DFT results

Q: What does LAK on r²SCAN geometries give for a Ga atom (bonded to 4 O; 3.96 Å from the defect) at interstitial H (charge -1; as a hydroxyl; nearest metals Ga at 2.5 Å, In at 2.6 Å, Zn at 2.8 Å, In at 3.0 Å and In at 3.1 Å) in low-density non-crystalline InGaZnO4 (mass density 5.24 g/cm³) (remark: such values missed their lab check; a learned potential made the glass; metals trap two of the electrons, and in HSE06 such forms are almost never as stable as charge +1)?
A: The quadrupole coupling C_Q of ⁷¹Ga is -14.2 MHz.